First-principles data

crystal; symmetry; case; method; remark; E_int of the pair (< 0 for attraction) [eV]
Ti7AgC8; P4/mmm; far pair; GFN1-xTB (tight binding); -; 0.097
Mg2FeCu7In2; Pm; long dopant–dopant distance; PET-OMat-S (machine-learned potential); -; 0.056
Ca5H5BrCl9; P1; far pair; HISS+SOC; doubtful: it includes the strain energy of another functional's geometry; 0.000
Mg4B15Ge; P1; small pair separation; r2SCAN meta-GGA; doubtful; -0.943
Sn3Bi12S19Cl2; P31m; long dopant–dopant distance; MACE-MPA-0 (machine-learned potential); doubtful: it includes the strain energy of another functional's geometry; 0.137
H4Mn2P2SO9; P1; middle one of the dopant pairs; CHGNet 0.3.0 (machine-learned potential); not the ground state; 0.305
AlPt13Pd2; Amm2; middle one of the dopant pairs; HSE06 hybrid DFT; doubtful: it includes the strain energy of another functional's geometry; 0.613
Ga2Al9InP6Sb6; Pm; long dopant–dopant distance; r2SCAN meta-GGA; -; 0.013